- pristine amorphous HfO$_{2}$, reaction [C6H6N]* + Ru(tmm)(CO)3 → [C6H6N]Ru(tmm)(CO)2* + CO (Ru(tmm)(CO)3 = tricarbonyl(trimethylenemethane)ruthenium) at a full inhibitor layer of aniline (bound by aniline → C6H6N* + H*; 1.7 per nm²), less one molecule per cell,, surface cell area 1.19 nm²: optB88-vdW//r2SCAN+rVV10 (remark: not checked against measurements; an unconfirmed saddle; one patch of a glass that a learned potential made; the reference layer relaxed to a lower form) transition-state energy relative to the separated reactants 0.45 eV, activation barrier from the adsorbed state 1.56 eV